{"formula": "tetragonal Pb4CdTeSe4", "sg": "I4/m", "xc": "DFT (LDA)", "formation energy [eV/atom]": -0.45}
{"formula": "tetragonal ordered Sr2Ir2Al0.5Ga0.5Si", "sg": "I4mm", "xc": "DFT-PBEsol", "formation energy [eV/atom]": -0.64}
{"formula": "trigonal TiVInC", "sg": "P-3m1", "xc": "MS-PBEl", "remark": "doubtful: it includes the strain energy of another functional's geometry", "formation energy [eV/atom]": -0.56}
{"formula": "Mg2BeZn3Te6", "sg": "P3m1", "xc": "DFT-PBEsol", "formation energy [eV/atom]": -0.49}
{"formula": "tetragonal TaAlC2", "sg": "P4/mmm", "xc": "DFT-r2SCAN", "formation energy [eV/atom]": -0.23}
{"formula": "tetragonal Nb8V", "sg": "I4/mmm", "xc": "DFT-HSE06", "formation energy [eV/atom]": 0.03}
{"formula": "rhombohedral RbLaIn2I6", "sg": "R3", "xc": "DFT-r2SCAN", "formation energy [eV/atom]": -1.39}
{"formula": "BaVF6", "sg": "R-3m", "xc": "optB86b-vdW", "remark": "doubtful: it includes the strain energy of another functional's geometry", "formation energy [eV/atom]": -3.45}